gas-phase Bi(NH$_{2}$)$_{2}$ fragmentation yielding Bi(NH$_{2}$) and NH$_{2}$ | CCSD(T)//ωB97X-D3(BJ) (remark: not checked against measurements) | energy required to break the bond at T = 0 K 1.92 eV
removal of one iodine atom from an isolated SiClBrI molecule to leave SiClBr | CCSD(T)//ωB97X-D3(BJ) (remark: not checked against measurements) | energy required to break the bond at T = 0 K 1.33 eV
gas-phase dissociation Nb(NMe2)3 → Nb(NMe2)2 + NMe2 | r2SCAN-D4//ωB97X-D3(BJ) (remark: not checked against measurements) | energy required to break the bond at T = 0 K 3.17 eV
the gas-phase dissociation RhOCl → RhO + Cl | CCSD(T)//ωB97X-D3(BJ) (remark: not checked against measurements; some of this molecule's thresholds have a large triples correction) | energy required to break the bond at T = 0 K 3.31 eV
gas-phase dissociation AlHMeCl → AlHMe + Cl | B2GP-PLYP-D3(BJ)//ωB97X-D3(BJ) (remark: not checked against measurements) | energy required to break the bond at T = 0 K 5.16 eV
the gas-phase dissociation CoCp(PH3) → Co(PH3) + Cp | r2SCAN-D4//ωB97X-D3(BJ) (remark: not checked against measurements; a ground state's spin is unsure) | energy required to break the bond at T = 0 K 3.94 eV
gas-phase dissociation PO(OMe)2 → PO(OMe) + OCH3 | PBE0-D3(BJ)//ωB97X-D3(BJ) (remark: not checked against measurements) | energy required to break the bond at T = 0 K 1.89 eV
removal of one hydrogen atom from an isolated TiH$_{2}$F molecule to leave TiHF | ωB97M-V//ωB97X-D3(BJ) (remark: not checked against measurements; an electronic state is unsure) | energy required to break the bond at T = 0 K 2.68 eV
gas-phase dissociation ZnEt(NHMe) → ZnEt + NHMe | ωB97M-V//ωB97X-D3(BJ) (remark: not checked against measurements) | energy required to break the bond at T = 0 K 3.18 eV
gas-phase C$_{2}$H$_{5}$Cl fragmentation yielding CH$_{2}$Cl and CH$_{3}$, parent molecule: chloroethane | B2GP-PLYP-D3(BJ)//ωB97X-D3(BJ) (remark: not checked against measurements) | energy required to break the bond at T = 0 K 3.68 eV
gas-phase dissociation InBr3(thf) → InBr2(thf) + Br, thf: tetrahydrofuran | r2SCAN-D4//ωB97X-D3(BJ) (remark: not checked against measurements) | energy required to break the bond at T = 0 K 3.39 eV
gas-phase dissociation Bi(OMe)3 → Bi(OMe)2 + OCH3 | CCSD(T)//ωB97X-D3(BJ) (remark: not checked against measurements) | energy required to break the bond at T = 0 K 2.86 eV
the gas-phase dissociation CoCl(CO)2 → CoCl(CO) + CO | PBE0-D3(BJ)//ωB97X-D3(BJ) (remark: not checked against measurements) | energy required to break the bond at T = 0 K 0.99 eV
gas-phase dissociation Mo(EtCp)(NO) → Mo(EtCp) + NO | PBE0-D3(BJ)//ωB97X-D3(BJ) (remark: not checked against measurements; a ground state's spin is unsure) | energy required to break the bond at T = 0 K 3.60 eV
removal of one chlorine atom from an isolated SF$_{4}$Cl molecule to leave SF$_{4}$ | ωB97M-V//ωB97X-D3(BJ) (remark: not checked against measurements) | energy required to break the bond at T = 0 K 0.17 eV
gas-phase dissociation Co(CO)(NO)(CNMe) → Co(NO)(CNMe) + CO, CNMe: methyl isocyanide | ωB97M-V//ωB97X-D3(BJ) (remark: not checked against measurements; spin-contaminated) | energy required to break the bond at T = 0 K 1.21 eV